{"formula": "RhCl(CO)2* → RhCl(CO)* + CO* on Rh(111) precovered with 11.9 Al atoms/nm²", "case": "cell cross-section 1.01 nm^2", "xc": "r²SCAN+rVV10//rev-vdW-DF2", "remark": "the same calculation in rev-vdW-DF2 missed its lab check on clean surfaces' barriers; a bond is so stretched that an adsorbate may be little more than its pieces; an adsorbed state may be short-lived; it may split as it lands; the search may have missed a lower arrangement of the layer; the slab's lower magnetic state isn't used", "forward barrier E_a,fwd, referenced to the adsorbed reactant [eV]": 0.70}
{"formula": "reaction TiCpCl3* → TiCpCl2* + Cl* on Si/Ti-terminated C54-TiSi2(131) (axes a < b < c)", "xc": "r²SCAN+rVV10//rev-vdW-DF2", "remark": "the same calculation in rev-vdW-DF2 missed its lab check; the barrier may be too low, as DFT didn't follow the whole path; it probably has a faster way to split; the top lies below the separated reactants or products", "forward barrier E_a,fwd, referenced to the adsorbed reactant [eV]": -0.01, "TS energy vs. gas-phase reactant [eV]": -2.92}